Simulation summary

compound  space group  case  theory  remark  result  lab value
In₂GaAlN₄  P4̄2m, #111  (001) in-plane biaxial strain of -1%  HSE12s  -  calculated lowest direct bandgap 2.045 eV  -
SrPbHg₂O₂S₂  P3m1, #156  -  HSE03  -  calculated lowest direct bandgap 1.875 eV  -
Rb₂PbZn₂S₄  C2/m, #12  -  DFT-PBEsol  -  ε(0) 16.2  -
CdPbSe₂  P4/mmm, #123  -  PBEsol+SOC  -  electronic density of states near the Fermi level (within about 0.4 eV) 0.203 states/eV per atom; max. Γ phonon freq. (computed cell) 126.1 1/cm  -
BaSrLa₂Pt₈  Immm, #71  at the lattice parameters of BaSrLa₂Au₈  DFT-PBEsol  without LO-TO splitting  ω_max(Γ) 129 1/cm  -
InGa₄P₂Sb₃  I4̄m2, #119  -  DFT (r2SCAN)  without LO-TO splitting  ω_max(Γ) 323 1/cm  -
Y₄N₂S₂Se  C2/m, #12  -  PET-OMat-S (machine-learned potential)  -  V/N 22.0 Å³ per atom  -
V₄Cr  R3̄m, #166  -  DFT (r2SCAN)  -  V/N 12.8 Å³ per atom  -
TiAuGa  F4̄3m, #216  -  PET-OMat-S (machine-learned potential)  -  isotropic aggregate VP 4.455 km/s; polycrystalline shear wave velocity 2.331 km/s; θD^el 291.8 K  -
CrPt  P4/mmm, #123  -  r2SCAN-L  not the ground state; doubtful  net spin moment 0.58 μ_B/atom  -
HfZr2CN2  Immm  -  DFT-PBEsol  -  bulk resistivity at room temperature 11.7 μΩ-cm  -
HfSnS₄  P3m1, #156  uniaxial strain ∥ [11̄00]: +3%  r2SCAN+D3(BJ)  -  energy relative to the unstrained structure 8.222 meV per atom; uniaxial normal stress (compression negative) 3.798 GPa  -
MgIn5O8  F-43m  -  r2SCAN-L  -  V/N 13.7 Å³ per atom  -
YPd₂Sn  Fm3̄m, #225  -  hybrid DFT (HSE06)  doubtful: differences from other cells or methods may come from unequal k-meshes, smearings or other settings; without LO-TO splitting  ω_max(Γ) 171 1/cm  -
CdIr₂Sn₂  P3̄m1, #164  -  hybrid DFT (HSE06)  -  elastic constant C33 256.4 GPa; elastic constant C44 61.45 GPa; Poisson's ratio (Voigt–Reuss–Hill average) 0.334; isotropic aggregate VP 4.230 km/s; polycrystalline shear wave velocity 2.111 km/s; θD^el 263.1 K  -
L21 HfNi₂Ga  -  -  PET-OMAD-S (machine-learned potential)  -  bulk modulus B 162 GPa  -
In4As3Sb  P-4m2  -  hybrid DFT (HSE06)  -  calculated bandgap 0.22 eV  -
NbZr₂Zn₃  P4/mmm, #123  -  DFT-PBEsol  doubtful: the cell is unstable against strain in DFT  elastic constant C11 110.5 GPa; elastic constant C12 149.6 GPa; elastic constant C13 119.2 GPa; elastic constant C33 130.8 GPa; elastic constant C44 62.22 GPa  -
ZrZnAl₂  Cmmm, #65  -  HSE03+SOC  -  electronic density of states near the Fermi level (within about 0.4 eV) 0.232 states/eV per atom  -
HfZrN₂O  I4mm, #107  P = 3 GPa  DFT (r2SCAN)  without LO-TO splitting  ω_max(Γ) 802 1/cm  -
Zr₂Sn₃S₁₀  P3̄m1, #164  -  MACE-MPA-0+D3(BJ) (machine-learned potential)  -  heat of formation -0.99 eV per atom  -
Al₂Se₃  P3m1, #156  -  HSE06+D3(BJ)  -  calculated lowest direct bandgap 2.691 eV  Al2Se3 (wurtzite, P63mc): band gap = 3.1 eV (298 K)
Ag₄SSe  P4mm, #99  -  SCAN+rVV10  -  average electron effective mass 0.18 m_0  -
W₃Ir₅  Amm2, #38  -  DFT (r2SCAN)  -  electronic density of states near the Fermi level (within about 0.2 eV) 0.523 states/eV per atom  -